Q: What does GGA-PBEsol give for GeSiN2O (space group Cm) (-1.5% biaxial strain in the (001) plane)?
A: The calculated smallest direct gap is 3.939 eV.

Task: estimate the r²SCAN result for CHf<sub>2</sub>N (space group #6).
Answer: lattice constant a 5.605 Å, lattice constant b 3.239 Å, lattice constant c 7.921 Å, density 13.27 g/cm³, mean distance to the nearest neighbour 2.260 Å and β of the conventional cell 90.01 °

Task: estimate the rev-vdW-DF2 result for AsBrSn<sub>2</sub> (space group #38) (-3% uniaxial strain along [100]).
Answer: volume 27.4 Å³ per atom

Task: estimate the GGA-PBEsol result for WReS2Se2 (space group Pm) (remark: doubtful: it includes the strain energy of another functional's geometry).
Answer: formation energy -0.52 eV per atom

Q: What does GGA-PBE give for V<sub>2</sub>NbN<sub>3</sub> (vanadium niobium nitride) (space group #164) (on the lattice of Ti2NbN3)?
A: The density of states within about 0.2 eV of the Fermi level is 0.795 states/eV per atom.

Q: What does GGA-PBE give for La<sub>3</sub>FeAl<sub>2</sub>O<sub>9</sub> (lanthanum iron aluminum oxide) (space group #123) (+3% uniaxial strain along [001], other dimensions held)?
A: The mean distance to the nearest neighbour is 2.068 Å, the shortest distance from O to its first shell of neighbours is 1.908 Å and the longest distance from O to its first shell of neighbours is 2.097 Å.

Q: What does DFT-LDA give for CO<sub>2</sub>Ti<sub>2</sub> (space group #119) (-2.4% biaxial strain in the (110) plane)?
A: The calculated smallest direct gap is 0.702 eV.

Q: What does revPBE give for HfP2S6 (space group Fdd2) (remark: doubtful: it includes the strain energy of another functional's geometry)?
A: The formation energy is -0.66 eV per atom.

Task: estimate the PET-OMat-S (machine-learned potential) result for AlCu (space group P4/mmm) (remark: doubtful: it relaxed to a cell whose proportions differ from the given one's by over 8%).
Answer: formation energy -0.17 eV per atom
Measurements on AlCu (C2/m) find a formation enthalpy of -9.8 kcal/mol (298 K).

Q: What does GGA-PBE give for MgZn<sub>4</sub>O<sub>5</sub> (magnesium zinc oxide) (space group #160) (+3% biaxial strain in the (0001) plane)?
A: The mean electron effective mass is 0.16 electron masses.

Q: What does HSE06@PBE give for C<sub>2</sub>SiSn (space group #156)?
A: The calculated band gap is 1.93 eV.

Task: estimate the HSE03 result for Al4NP3 (space group R3m).
Answer: calculated smallest direct gap 0.982 eV